Calculated properties

Task: estimate the rev-vdW-DF2 result for the reaction H2* → 2 H* on Ru/Si-terminated CsCl-type RuSi(110) precovered with 8.2 Cl per nm² (supercell area of 0.97 nm²) (remark: the layer has a lower arrangement that the search missed; the surface itself rearranges; the search may have missed a lower arrangement of the layer).
Answer: TS bond distance of the cleaving H–H bond 1.21 Å, imaginary frequency of the transition state (magnitude, rigid slab) 509 cm-1, net Bader charge of the adsorbate at the transition state 0.03 e and zero-point energy correction to the forward activation energy -0.08 eV

Q: What does PBEsol ΔSCF on r²SCAN+rVV10 geometries give for an O atom (bonded to C, and to Cu of the surface; accepting an H bond from O) of intact adsorbed 2,2,6,6-tetramethyl-3,5-heptanedione (enol) on adsorbate-free Cu (111) facet (adsorbed at an areal density of 0.67/nm²) (remark: its lab check passed, but had no case like this)?
A: The O 1s binding energy (referenced to the Fermi level, calibrated to one measured line) is 531.36 eV.

Task: estimate the r²SCAN with a full core hole result for an O atom (of a hydroxyl; neighbours Ga at 1.85 Å (which has 4 O), Zn at 2.18 Å (5 O); H at 0.972 Å; 0.97 Å from the defect) at interstitial H (charge +1; as a hydroxyl; nearest metals Ga at 2.4 Å, Zn at 2.5 Å, Ga at 3.1 Å, In at 3.2 Å and Zn at 3.7 Å) in amorphous phase of In-Ga-Zn-O with 3:2:1 cation stoichiometry (remark: such values missed their lab check; a learned potential made the glass).
Answer: O K-edge absorption onset shift relative to the same atom without the defect 2.00 eV and O K-edge NEXAFS centroid shift referenced to the same atom without the defect 0.73 eV

Task: estimate the r2SCAN result for Sc,P-codoped polar orthorhombic HfO2 (Pca2₁) with 6.25% Sc and 6.25% P on the cation sites (fully relaxed, single Hf28Sc2P2O64 SQS).
Answer: mean static relative permittivity at constant strain 24.8, static dielectric constant for E ∥ a (long axis), clamped cell 19.7, static dielectric constant along b at fixed strain 26.1 and κ along the polar axis c (static, fixed strain) 28.7

Q: What does one-shot HSE06 on r²SCAN+rVV10 orbitals and geometries give for a free-standing (001) film of 6 cation layers cut from monoclinic (P21/c) Hf0.5Zr0.5O2 (Hf and Zr in alternate planes, 2×1 cell, bare, doped with 1 Ta for Hf and 1 N for O per 53 Å² cell, dopants in the second cation layer at the face with the lower vacuum level before doping) (remark: not checked against measurements)?
A: The Ta solution energy with monoclinic TaON as source and monoclinic HfO2 as sink is 0.441 eV per Ta.

Task: estimate the BEEF-vdW on rescaled rev-vdW-DF2 geometries result for inward diffusion of C at the Al-terminated NiAl(100) surface (1.5 C atoms/nm², from its most stable site up to 2.15 Å deep to that 2.15 to 4.3 Å deep) (remark: not checked against measurements; a host atom moved far off its site; metastable, as a structure with a displaced host atom lies lower; not the effective barrier, as the route passes a lower minimum that would trap the atom).
Answer: saddle-point energy relative to the initial site, ZPE not included 0.74 eV

Q: What does binary-encounter-Bethe (BEB) theory on G0W0 levels//ωB97X-D3(BJ) give for gaseous InHMe (name: hydrido(methyl)indium) (remark: this method missed its lab check)?
A: The maximum total electron ionization cross section σ_max is 8.63 Å².

Task: estimate the HISS result for a-In-Ga-Mg-O (In:Ga:Mg = 1:1:1) containing an H_i defect (site mean, EF set to the CBM, μ = ½E(H2)) (remark: a learned potential made the glass; not checked against measurements).
Answer: E_form, charge state +1 0.06 eV and energy of formation at charge -1, taking only the hydride form for charge -1 0.45 eV

Q: What does HSE06 give for orthorhombic Pca2_1 ZrO2:Sr (3.12% of cation sites) with compensating vacancies on 1.56% and additional uncompensated vacancies on 3.12% of the O sites (σ = 0, Zr31SrO61 SQS (one configuration), monodomain, direction 1 = longest axis, direction 3 = +P defined from the fluorite structure) (remark: not checked against measurements)?
A: The d33 is -2.3 pm/V, the d31 is -2.6 pm/V, the d32 is -2.5 pm/V, the d15 is -3.3 pm/V, the d24 is 7.2 pm/V and the d33,f of a substrate-clamped film along the c axis is -3.88 pm/V.

Task: estimate the ωB97X-V result for the transition state for the gas-phase protolysis reaction RuCl2(CO)3 + CH3OH → Ru(CH3O)Cl(CO)3 + HCl (on the singlet potential energy surface).
Answer: bond-breaking Ru···Cl distance 2.57 Å, Ru-Cl Mayer bond order (breaking bond) 0.40, bond-breaking H···O distance 2.62 Å, H-O Mayer bond order (breaking bond) 0.00, interatomic distance R(Ru-O) of the incipient bond 2.00 Å and BO_Mayer(Ru–O) of the forming bond 0.74

Q: What does r2SCAN give for an O atom (bonded to 2 Ga and 1 Zn; 3.03 Å from the defect) at an O vacancy with one H 2.2 Å away (charge -1; as H on metal; the missing O was bonded to 1 In, 1 Ga and 1 Zn; the metals nearest to the vacant site are In at 1.6 Å, Ga at 1.7 Å, Zn at 2.5 Å, Zn at 2.7 Å and Ga at 3.7 Å) in glassy InGaZnO4 (remark: such values missed their lab check; a learned potential made the glass; metals trap two of the electrons, and in HSE06 such forms are almost never as stable as charge +1)?
A: The ¹⁷O quadrupolar coupling constant C_Q is 4.71 MHz and the asymmetry parameter of the nuclear quadrupole interaction is 0.47.

Q: What does r²SCAN on HSE06 geometries give for Au on C's site in C (space group Fd-3m) (charge -2, spin 1/2, about Cs symmetry, nucleus: C with 4 C at 1.52 to 1.55 Å, 5.36 Å from the atom with the most spin)?
A: The net unpaired spin inside the atomic Voronoi polyhedron is 0.013 electrons.

Q: What does ωB97M-V/SMD//B3LYP-D4 give for aqueous Ge-O scission with F⁻ as the etching species (Ge(OH)3-OGe(OH)3 cluster for GeO2) (with 1 more explicit water and 1 M etchant, adduct-forming associative path) (remark: this method missed its lab check; with so few waters the separated reactants lie too high, so the etchant seems too reactive)?
A: The electronic energy ΔE of the prereaction complex referenced to the free reactants is -96.5 kJ/mol, the electronic energy of the first transition state (Ge-F bond formation) relative to the separated reactants is -87.6 kJ/mol, the relative electronic energy of the adduct intermediate (separated reactants set to zero) is -107.3 kJ/mol, the electronic energy of the second saddle point (Ge-O breaking) relative to the separated-reactant asymptote is -42.5 kJ/mol and the Eel(product complex) − Eel(separated reactants) is -104.1 kJ/mol.

Q: What does HISS give for an aluminum dopant on an yttrium site (Al_{Y}) in cubic Y2O3 (space group Ia-3) (6-coordinate Y site, mean Y–O bond length 2.28 Å, spin-only moments 1 μB (charge +1) and 0 μB (charge 0))?
A: The configuration coordinate displacement ΔQ for the +1/0 transition is 2.69 amu^½ Å and the largest shift in atomic position between the relaxed +1 and 0 charge states is 0.16 Å.

Q: What does r²SCAN+rVV10 give for the reaction O-Sb(NMe2)2* + H2S → O-Sb(NMe2)(SH)* + HNMe2 (co-reactant's ligand exchange; following O-H* + Sb(NMe2)3 → O-Sb(NMe2)2* + HNMe2; the grafted Sb is bonded to one O of the surface) on α-cristobalite SiO2(101) with 4.9 single silanols per nm² (1.63 nm² cell)?
A: The d(H–N) at the TS (bond formed) is 1.52 Å, the d(Sb–S) at the TS (bond formed) is 3.21 Å, the d(S–H) at the TS (bond cleaved) is 1.50 Å, the d(Sb–N) at the TS (bond cleaved) is 2.11 Å and the νi(TS), lower bound is 298 cm-1.

Q: What does RPBE//rev-vdW-DF2 give for Al(CH3)2 adsorbed on the F-precovered (11.9 nm⁻²), Al/Rh-terminated RhAl(110) surface (supercell area of 1.01 nm²) (remark: the same calculation in rev-vdW-DF2 missed its lab check on clean surfaces; the surface itself rearranges; the layer rearranges into a lower form than its reference; an adsorbed state may be short-lived; the layer has a lower arrangement that the search missed; may include a further rebuilding of the surface; it binds differently on the clean surface)?
A: The change in adsorption energy relative to the clean surface (positive = weaker binding) is -1.37 eV.

Task: estimate the r²SCAN on r²SCAN+rVV10 geometries result for a surface Ga atom (bonded to 3 N, and to Cl of the adsorbate; 0.1 Å below the adsorbate-free surface's top heavy atom; Ga-N 1.89 to 1.99 Å, Ga-adsorbate Cl 2.25 Å; one of 2 alike) beside intact adsorbed TaCl5 on pristine GaN(10-10) (adsorbed at an areal density of 1.01/nm²) (remark: partly dissociated, with a bond stretched by over 18%).
Answer: ground-state Bader charge of Ga 1.60 e and Bader charge of Ga with the core hole (hole charge included) 1.90 e

Q: What does DD-PBE0 on HSE06 geometries give for a titanium–nitrogen defect pair (Ti_{Zr}–N_{O}) in monoclinic ZrO2 (space group P2_1/c) (charge 0, spin 1/2, on the O site with 3 Zr at a mean 2.09 Å, about C1 symmetry, nucleus: Zr with 6 O at 2.03 to 2.28 Å and 1 N at 2.24 Å, 2.24 Å from the atom with the most spin) (remark: this charge is never the stable one)?
A: The net unpaired spin inside the atomic Voronoi polyhedron is -0.007 electrons.

Q: What does HSE06 give for an interstitial palladium atom (Pd_{i}) in ordered Hf0.5Zr0.5O2 (space group P2_1) (ordered alloy) (remark: a further charge may be stable; a lower state may be missing; this method missed its lab check)?
A: The most positive thermodynamically stable charge state is 4 e and the minimum stable charge state is -4 e.

Q: What does optB88-vdW//rev-vdW-DF2 give for SiI2CH2CHCH2* → CH2CHCH2* + SiI2* on the Ni/Si-terminated NiSi(010) surface (b < a < c) (remark: not checked against measurements)?
A: The reaction energy with each species adsorbed separately is 0.08 eV.

Q: What does PBEsol give for an interstitial argon atom (Ar_{i}) in bromellite (BeO) (ground-state configuration along the migration path) (remark: a rival form or path lies close; not checked against measurements)?
A: The defect relaxation volume for q = 0 is 22.3 Å3.

Q: What does r²SCAN+rVV10 give for the etch step *Ru + *OH + HBr(g) → *Ru-Br + H2O(g) (HBr turning OH into H2O; once the site has reacted with 1 HBr) on pristine RuO2(110) surface (1.18 nm² supercell) (remark: not checked against measurements; r2SCAN+rVV10's magnetism here may be an artefact)?
A: The reaction energy from the separated reactants to the separated products is 0.70 eV, the energy of the separated products relative to the separated reactants, at the most favourable site found is -0.26 eV and the reaction energy from the separated reactants to the adsorbed products, before desorption is -1.72 eV.

Q: What does HSE06 on r²SCAN geometries give for SiGe (F-43m) with O on 3.12% of the Ge sites (7.3×10²⁰ cm⁻³) (ordered alloy, periodic array of neutral dopants, at the undoped r2SCAN lattice, site symmetry mm2, no spin-orbit coupling) (remark: not checked against measurements)?
A: The scattering potential of the dopant for conduction electrons (product of cell volume and r.m.s. matrix element, wave vector change 0.57 Å⁻¹, 0.04 eV from the band edge) is 12 eV Å³.

Q: What does LAK on r²SCAN geometries give for a Ga atom (bonded to 4 O; 3.09 Å from the defect) at interstitial H (charge +1; as a hydroxyl; nearest metals Zn at 2.3 Å, Ga at 2.4 Å, Ga at 2.9 Å, Zn at 3.0 Å and Ga at 3.1 Å) in amorphous Ga-Zn-O with Ga:Zn = 2:1 (remark: such values missed their lab check; a learned potential made the glass; includes a lasting rearrangement of the glass)?
A: The NQCC C_Q for Ga-71 is -12.4 MHz.